Simulation summary

When MgScGe2 (#38) (+0.8% biaxial strain in the (001) plane) is calculated with PBEsol, the average DOS within approximately ±0.2 eV of the Fermi level is 0.462 states/eV per atom, the average Fermi velocity is 4.258 10⁵ m/s, the strain-induced change in total energy is 1.248 meV/atom and the mean in-plane stress σ_∥ (positive = tensile) is 1.414 GPa.
We ran LDA on ordered Zr0.5Ti0.5N (#123) and found that its average DOS within approximately ±0.2 eV of the Fermi level is 0.392 states/eV per atom, its average Fermi velocity is 7.706 10⁵ m/s and its ΔE (vs. C2/m phase) is 23.17 meV/atom.
We ran SCAN on Mn2ReCSn (P4/mmm) and found that its average DOS within approximately ±0.2 eV of the Fermi level is 0.560 states/eV per atom, its spin polarisation in the vicinity of the Fermi level is -70.52 % and its highest spin magnetic moment among all atomic sites is 2.820 Bohr magnetons.
When Mn2PtPd5 (P4/mmm) (on the lattice of Mn2PtNi5) is calculated with r2SCAN, the average DOS within approximately ±0.2 eV of the Fermi level is 0.691 states/eV per atom, the spin polarisation in the vicinity of the Fermi level is -3.30 % and the highest spin magnetic moment among all atomic sites is 3.776 Bohr magnetons.
We ran LDA on D019 V3Sn (#194) and found that its average DOS within approximately ±0.2 eV of the Fermi level is 1.414 states/eV per atom.
We ran r2SCAN on FePtCdPb (#99) and found that its average DOS within approximately ±0.2 eV of the Fermi level is 0.702 states/eV per atom, its average Fermi velocity is 3.535 10⁵ m/s, its spin polarisation in the vicinity of the Fermi level is -60.56 % and its highest spin magnetic moment among all atomic sites is 2.969 Bohr magnetons.
When TiRhPdSn (#216) (at 15 GPa) is calculated with SCAN, the average DOS within approximately ±0.2 eV of the Fermi level is 0.718 states/eV per atom and the average Fermi velocity is 2.986 10⁵ m/s.
We ran r2SCAN on AgO (#131) (+0.8% biaxial strain in the (001) plane) and found that its average DOS within approximately ±0.2 eV of the Fermi level is 0.427 states/eV per atom, its average Fermi velocity is 3.646 10⁵ m/s, its strain-induced change in total energy is 0.484 meV/atom and its mean in-plane stress σ_∥ (positive = tensile) is 0.885 GPa.
When W2MoCrN4 (P-3m1) (+1.5% uniaxial strain along [11-20], other dimensions held) is calculated with PBEsol (remark: doubtful), the average DOS within approximately ±0.2 eV of the Fermi level is 0.467 states/eV per atom, the strain-induced change in total energy is 4.098 meV/atom and the applied uniaxial stress (σ > 0 for tension) is 9.736 GPa.
When Mg3AsBi (#67) is calculated with r2SCAN+D3(BJ), the average DOS within approximately ±0.2 eV of the Fermi level is 0.235 states/eV per atom.
We ran r2SCAN on CoNiSi2 (#31) (-1% biaxial strain in the (001) plane) and found that its average DOS within approximately ±0.2 eV of the Fermi level is 0.318 states/eV per atom.
We ran PBEsol+SOC on GaBSb2 (#160) and found that its average DOS within approximately ±0.2 eV of the Fermi level is 0.068 states/eV per atom.
When In4P2NSb (R3m) is calculated with r2SCAN, the average DOS within approximately ±0.2 eV of the Fermi level is 0.088 states/eV per atom.
When CsCl-type AuMg is calculated with rVV10, the average DOS within approximately ±0.2 eV of the Fermi level is 0.285 states/eV per atom, the average Fermi velocity is 12.96 10⁵ m/s, the modulus of rigidity (Hill average) is 29.31 GPa, the VRH Young's modulus is 78.48 GPa, the elastic stiffness coefficient c11 is 101.5 GPa and the elastic stiffness coefficient c12 is 70.73 GPa.
We ran r2SCAN on CoMn (Pm-3m) and found that its average DOS within approximately ±0.2 eV of the Fermi level is 0.743 states/eV per atom, its spin polarisation in the vicinity of the Fermi level is 87.10 % and its highest spin magnetic moment among all atomic sites is 2.990 Bohr magnetons.
When Mo2Ti2Si3Ge (#6) is calculated with r2SCAN, the average DOS within approximately ±0.2 eV of the Fermi level is 0.448 states/eV per atom.
We ran LDA on MnS (#194) (remark: doubtful) and found that its average DOS within approximately ±0.2 eV of the Fermi level is 0.199 states/eV per atom.
When MnAsTe3 (#12) is calculated with rev-vdW-DF2, the average DOS within approximately ±0.2 eV of the Fermi level is 0.548 states/eV per atom and the highest spin magnetic moment among all atomic sites is 2.658 Bohr magnetons.
We ran PBEsol on MoAl2 (I4/mmm) and found that its average DOS within approximately ±0.2 eV of the Fermi level is 0.930 states/eV per atom and its average Fermi velocity is 3.029 10⁵ m/s.
When Mn3Ni3SbP2 (P-6) is calculated with r2SCAN+rVV10, the average DOS within approximately ±0.2 eV of the Fermi level is 0.572 states/eV per atom, the spin polarisation in the vicinity of the Fermi level is -15.89 % and the highest spin magnetic moment among all atomic sites is 3.358 Bohr magnetons.
We ran LDA+SOC on ordered Hf0.5Zr0.5N (#187) (-1.2% biaxial strain in the (0001) plane) and found that its average DOS within approximately ±0.2 eV of the Fermi level is 0.268 states/eV per atom.
When vulcanite CuTe (#59) is calculated with rVV10, the average DOS within approximately ±0.2 eV of the Fermi level is 0.349 states/eV per atom and the average Fermi velocity is 7.374 10⁵ m/s.
When Lu3NiGa5 (P-62m) (+0.5% uniaxial strain along [0001]) is calculated with PBE, the average DOS within approximately ±0.2 eV of the Fermi level is 0.272 states/eV per atom, the strain-induced change in total energy is 0.182 meV/atom and the applied uniaxial stress (σ > 0 for tension) is 0.721 GPa.
When B1 ScN is calculated with PBEsol, the average DOS within approximately ±0.2 eV of the Fermi level is 0.031 states/eV per atom, the modulus of rigidity (Hill average) is 166.3 GPa, the VRH Young's modulus is 396.4 GPa, the elastic stiffness coefficient c11 is 429.4 GPa, the elastic stiffness coefficient c12 is 106.4 GPa and the elastic stiffness coefficient c44 is 169.7 GPa.
We ran revTPSS on Ti2PtPdSi4 (#6) (at 7.5 GPa) and found that its average DOS within approximately ±0.2 eV of the Fermi level is 0.395 states/eV per atom.
When PdAu3 (I4/mmm) (+1.5% uniaxial strain along [001], other dimensions held) is calculated with PBEsol, the average DOS within approximately ±0.2 eV of the Fermi level is 0.331 states/eV per atom, the average Fermi velocity is 9.029 10⁵ m/s, the strain-induced change in total energy is 2.270 meV/atom and the applied uniaxial stress (σ > 0 for tension) is 3.006 GPa.
When PdNi6Al (#123) (+1.6% biaxial strain in the (001) plane, other dimensions held) is calculated with PBEsol, the average DOS within approximately ±0.2 eV of the Fermi level is 1.326 states/eV per atom, the spin polarisation in the vicinity of the Fermi level is -60.19 %, the highest spin magnetic moment among all atomic sites is 0.539 Bohr magnetons, the strain-induced change in total energy is 7.322 meV/atom and the mean in-plane stress σ_∥ (positive = tensile) is 6.823 GPa.
When CdI2-type FeBr2 (+2% uniaxial strain along [11-20]) is calculated with r2SCAN+rVV10, the average DOS within approximately ±0.2 eV of the Fermi level is 0.842 states/eV per atom, the average Fermi velocity is 1.513 10⁵ m/s, the spin polarisation in the vicinity of the Fermi level is -100 % and the highest spin magnetic moment among all atomic sites is 3.580 Bohr magnetons. Measurements on unstrained FeBr2 (P-3m1) find an ordered moment of 4.2 μB (for Fe, 4.2 K).
We ran SCAN on AsSbSeTe2 (#44) and found that its average DOS within approximately ±0.2 eV of the Fermi level is 0.564 states/eV per atom.
When Hf2ZrMoN4 (#156) (+1.2% shear strain between [1-100] and [0001]) is calculated with PBEsol, the average DOS within approximately ±0.2 eV of the Fermi level is 0.396 states/eV per atom, the strain-induced change in total energy is 0.764 meV/atom and the σ_shear is 1.820 GPa.
We ran PBE on AlCu (#166) (-3% biaxial strain in the (0001) plane) and found that its average DOS within approximately ±0.2 eV of the Fermi level is 0.323 states/eV per atom and its average Fermi velocity is 8.347 10⁵ m/s.
When Ga3AlPBi3 (#8) is calculated with PBE, the average DOS within approximately ±0.2 eV of the Fermi level is 0.092 states/eV per atom.